Calculated properties

rev-vdW-DF2 predicts that an ordered monolayer of the thiol C2H6S (R-SH → RS* + ½ H2, R = ethyl) on bare Al(111) (4.15 molecules per nm², 2 per cell) has a mean number of adsorbate–substrate bonds of 2 per molecule and a mean S_ads–Al_surf bond length of 2.44 Å.